DFT results

A freestanding sheet of As$_4$S$_3$Te$_3$ (+1.5% in-plane biaxial strain) was studied in r²SCAN (remark: doubtful), where its conduction band minimum below the vacuum level equals 5.14 eV.